Calculated properties

r2SCAN+rVV10 gives sodium metaborate [#4] a net magnetization of 0.00 μB per atom.
GGA-PBE predicts that SrCaSn [#62] has a net magnetization of 0.00 μB per atom.
r²SCAN gives Ga2SiSe4 [I222] a net magnetization of 0.00 μB per atom.
GGA-PBE predicts that PbAlB2O5F [#31] has a net magnetization of 0.00 μB per atom.
r2SCAN+D4 predicts that Li3AgTe4F20 [#82] has a net magnetization of 0.00 μB per atom.
r²SCAN predicts that potassium pyrovanadate [#5] has a net magnetization of 0.00 μB per atom.
r2SCAN+U gives RbFePdF6 [#129] a net magnetization of 0.33 μB per atom.
r2SCAN+rVV10 gives 1T-Gd2CBr2 a net magnetization of 2.80 μB per atom.
r²SCAN predicts that BaAuF5 [Cmme] has a net magnetization of 0.00 μB per atom.
r²SCAN predicts that YPt2Si [#63] has a net magnetization of 0.00 μB per atom.
r2SCAN+rVV10 gives mercury(I) chloride [#33] a net magnetization of 0.00 μB per atom.
r2SCAN+D4 predicts that PClF2 [#14] has a net magnetization of 0.00 μB per atom.
r²SCAN gives YMn6AlGe5 [P-6m2] a net magnetization of 0.00 μB per atom.
r²SCAN gives Cs2YCuSb2 [#115] a net magnetization of 0.00 μB per atom.
GGA-PBE predicts that iron(III) oxide [#44] has a net magnetization of 0.00 μB per atom. In the lab, Fe2O3 (γ, Fd-3m) shows a saturation moment per atom of 0.49 μB (approximate).
r2SCAN+U gives Fe2Sc3Al3O12 [#230] a net magnetization of 0.00 μB per atom.
r²SCAN gives RbK2VO4 [#37] a net magnetization of 0.00 μB per atom.
GGA-PBE predicts that NiTi2S4 [#12] has a net magnetization of 0.00 μB per atom.
r²SCAN gives Y3RhSi3 [C2/m] a net magnetization of 0.00 μB per atom.
r²SCAN predicts that MgCoIO6 [#149] has a net magnetization of 0.00 μB per atom.
r2SCAN+rVV10 predicts that Bi3O4Br [#123] has a net magnetization of 0.00 μB per atom.
r2SCAN+rVV10 predicts that RbCo2TeO6 [#149] has a net magnetization of 0.00 μB per atom.
GGA-PBE predicts that Li2MnOTe [#123] has a net magnetization of 0.00 μB per atom.
r²SCAN predicts that niobium dioxide [#14] has a net magnetization of 0.00 μB per atom.
GGA-PBE predicts that TiS [P63/mmc] has a net magnetization of 0.00 μB per atom.
r²SCAN predicts that Cs2InSbCl6 [R-3] has a net magnetization of 0.00 μB per atom.
r²SCAN predicts that SrAg5 [#191] has a net magnetization of 0.00 μB per atom.
r2SCAN+U predicts that NaCrTi3O8 [#8] (remark: the magnetic order is undecided) has a net magnetization of 0.23 μB per atom.
optB86b-vdW predicts that SnGeS2 [Pm] has a net magnetization of 0.00 μB per atom.
r2SCAN+rVV10 gives cesium hydroxide [#99] a net magnetization of 0.00 μB per atom.
r²SCAN predicts that LuNiP [Pnma] has a net magnetization of 0.00 μB per atom.
r²SCAN gives tetragonal praseodymium orthovanadate [#141] (remark: 4f moments left out) a net magnetization of 0.00 μB per atom.